cubic yttrium sesquioxide, Ca atom occupying an Y lattice site paired with a N atom occupying an O lattice site (Ca_{Y}–N_{O}), in its lowest form at each charge
functional: HSE06
remark: the supercell may bias an open shell's anisotropy; not checked against measurements
minimum dE_f/dε over defect orientations for biaxial tensile strain in the (001) plane, q = +2, EF at the VBM: -126 meV/%
max. slope of formation energy vs. (001) biaxial tensile strain across orientational variants of the defect, q = +2, EF = VBM: -14 meV/%
minimum ∂E_form/∂ε over orientations, uniaxial tension along [110] with lateral relaxation, charge state +2, Fermi level at Ev: -52 meV/%
maximum strain derivative of the defect formation energy over orientations, uniaxial tension along [110], charge state +2, Fermi level at the VBM: 31 meV/%

ZnInGaO4 (IGZO) in R3m, Co atom occupying an In lattice site (Co_{In})
functional: r2SCAN
unpaired electron count at charge +1: 1
unpaired electron count at charge 0: 0.0
unpaired electron count at charge -1: 3
on-site magnetic moment of Co in the +1 charge state, integrated over the PAW sphere: 1.04 μ_B
on-site magnetic moment of Co in the -1 charge state, integrated over the PAW sphere: 2.70 μ_B

GaP in F-43m, cleavage on the (111) plane, cut between atomic planes 2.36 Å apart, with Ga outermost on one side and P on the other
functional: r2SCAN
remark: not checked against measurements
maximum traction under rigid separation: 20.8 GPa
critical opening δc at peak cohesive stress: 0.6 Å

pristine Mo(110), O atom (bonded to C and Ti, and to Mo of the surface; one of 2 alike) of intact adsorbed Ti(OiPr)4, coverage 0.65 per nm²
functional: r2SCAN ΔSCF on r2SCAN+rVV10 geometries
remark: not checked against measurements
core-level O 1s binding-energy shift (relative to O bonded to C and Ti in gaseous Ti(OiPr)4, after adding the adsorbate-free surface's work function): -0.01 eV
initial-state part of the O 1s shift (relative to O bonded to C and Ti in gaseous Ti(OiPr)4, after adding the adsorbate-free surface's work function): 2.22 eV
final-state (screening) part of the O 1s shift (relative to O bonded to C and Ti in gaseous Ti(OiPr)4, after adding the adsorbate-free surface's work function): -2.23 eV

anatase titanium(IV) oxide, Al atom occupying a Ti lattice site paired with a H interstitial (Al_{Ti}–H_{i}), charge +1, spin 1/2, about Cs symmetry
functional: PBEsol on HSE06 geometries
remark: a lower, rearranged state exists
combined contribution of all aluminum atoms to the net spin magnetisation: -0.01 electrons
combined contribution of all hydrogen atoms to the net spin magnetisation: 0.00 electrons
combined contribution of all oxygen atoms to the net spin magnetisation: 1.05 electrons
combined contribution of all titanium atoms to the net spin magnetisation: -0.04 electrons

Sn at an Nb site in a-Ni60Nb40, mean over sites
functional: RPBE on r2SCAN geometries
remark: not checked against measurements; a learned potential made the glass; only 2 sites gave a value
substitutional formation energy referenced to bulk Sn and bulk Nb: -0.04 eV

baddeleyite-type hafnium(IV) oxide, Si atom occupying a Hf lattice site paired with a Sr atom occupying a Hf lattice site (Si_{Hf}–Sr_{Hf}), charge -1, spin 1/2, about C1 symmetry, nucleus: O with 1 O at 2.08 Å and 3 Hf at 2.10 to 2.16 Å, with the most spin
functional: PBEsol on HSE06 geometries
remark: this charge is never the stable one
¹⁷O A_iso: -55.5 MHz
¹⁷O anisotropic hfi parameter (A∥ − a)/2: -73.1 MHz
eQV_zz/h at the ¹⁷O nucleus: -5.84 MHz
site spin magnetisation (Voronoi-cell integration): 0.457 electrons

HfC (hafnium(IV) carbide) in Fm-3m, vacancy-mediated Sc diffusion, on Hf's site, paired with a vacancy of Hf, rich limits set by the pure elements or spontaneous vacancies, ignoring other compounds
functional: optB86b-vdW on r2SCAN geometries
remark: the same calculation in r2SCAN missed its lab check; a lower path may be missing; diffusion in real samples may be far faster
diffusion activation energy at the equilibrium vacancy concentration under Hf-rich conditions: 13.32 eV
diffusion activation energy at the equilibrium vacancy concentration under C-rich conditions: 11.90 eV

ferroelectric Pca2_1 Hf0.5Zr0.5O2(001) film sandwiched between Mo(110) electrodes under short-circuit conditions, 8 cation planes thick, ordered alloy, bcc Mo strained to fit the film, abrupt single-domain model, polarization counted from cubic fluorite, with Pt in place of the metal of the electrode's first plane at its top interface, polarized toward the top interface
functional: PBEsol on r2SCAN+rVV10 geometries
remark: not checked against measurements; an electrode reconstructed
shift of the top interface's electron barrier from the unmodified interface's: 1.61 eV

atomic I adsorbed on Si-terminated tetragonal MoSi2(112) precovered with 5.6 I per nm², 1.24 nm² cell
functional: r2SCAN+rVV10//rev-vdW-DF2
remark: the same calculation in rev-vdW-DF2 missed its lab check on clean surfaces; the surface itself rearranges; the layer rearranges into a higher form than its reference, and a lower one may exist
adsorption energy, with more negative values meaning stronger binding: -1.76 eV
adsorption energy difference from the bare surface (positive if weaker): 1.03 eV

amorphous gallium zinc oxide with an atomic Ga:Zn ratio of 1:2, Zn atom (bonded to 4 O; 3.24 Å from the defect) at interstitial H (charge -1; as a hydroxyl; nearest metals Ga at 2.5 Å, Zn at 2.6 Å, Zn at 2.7 Å, Zn at 2.8 Å and Ga at 2.8 Å)
functional: r2SCAN
remark: such values missed their lab check; a learned potential made the glass; metals trap two of the electrons, and in HSE06 such forms are almost never as stable as charge +1; the sign means little, as η is near 1
zinc-67 quadrupolar coupling C_Q: -16.4 MHz
EFG asymmetry parameter η: 0.92

dissociation of adsorbed CH2CHCH2 into adsorbed CH2CHCH and adsorbed H on Si-terminated MnP-type RhSi(011) (axes b < a < c) precovered with 10.1 Si atoms/nm², 1.58 nm² cell
functional: harmonic transition-state theory on RPBE//rev-vdW-DF2
remark: the surface itself rearranges; the search may have missed a lower arrangement of the layer
log10 of the reverse rate constant in s⁻¹ at 300 °C, per site at unit coverages: -3.3

TaN (tantalum(III) nitride) in Fm-3m, decohesion between adjacent (111) planes, cut between atomic planes 1.27 Å apart, with Ta outermost on one side and N on the other
functional: r2SCAN
remark: in r2SCAN the structure is unstable, or nearly so, even before it's strained
decohesion energy without relaxation at a separation of 1.4 Å beyond the equilibrium interplanar spacing: 4.371 J/m^2
decohesion energy without relaxation at a separation of 1.9 Å beyond the equilibrium interplanar spacing: 5.010 J/m^2
decohesion energy without relaxation at a separation of 2.6 Å beyond the equilibrium interplanar spacing: 5.372 J/m^2
decohesion energy without relaxation at a separation of 3.6 Å beyond the equilibrium interplanar spacing: 5.561 J/m^2
rigid separation energy in the large-separation limit: 5.710 J/m^2

diamond cubic Si in Fd-3m, Au on Si's site next to interstitial O, in its lowest form at each charge
functional: HSE06
charge-state transition level (+1/0) referenced to the VBM: 0.30 eV
pressure dependence of the (+1/0) level above EV, d(ET − EV)/dP: 1 meV/GPa
d[EC − ε(+1/0)]/dP: -19 meV/GPa

zinc-blende carborundum, Au atom occupying a Si lattice site (Au_{Si}), 3C polytype, charge +1, spin 1, about C1 symmetry
functional: DD-PBE0 on HSE06 geometries
remark: the ground state is unsure
combined contribution of all gold atoms to the net spin magnetisation: 0.36 electrons
combined contribution of all carbon atoms to the net spin magnetisation: 1.46 electrons
combined contribution of all silicon atoms to the net spin magnetisation: 0.18 electrons

β-phase Si3N4(0001) at coverages of 6.0 NH2 nm⁻² and 6.0 NH nm⁻², reaction N-Zr(C5H5)(NH2)2* + NH3 → N-Zr(NH2)3* + CpH (co-reactant's ligand exchange; following N-H* + ZrCp(NMe2)3 → N-Zr(C5H5)(NMe2)2* + HNMe2 and then N-Zr(C5H5)(NMe2)2* + NH3 → N-Zr(C5H5)(NH2)(NMe2)* + HNMe2 and then N-Zr(C5H5)(NH2)(NMe2)* + NH3 → N-Zr(C5H5)(NH2)2* + HNMe2; the grafted Zr is bonded to one NH of the surface), 1.50 nm² cell
functional: HSE06-D3(BJ)//r2SCAN+rVV10
remark: r2SCAN+rVV10 missed its lab check on barriers; a higher saddle may lie on the way
activation energy from the adsorbed state: 2.07 eV
TS energy relative to isolated reactants: 1.40 eV
reverse energy barrier from the product state before desorption: 0.56 eV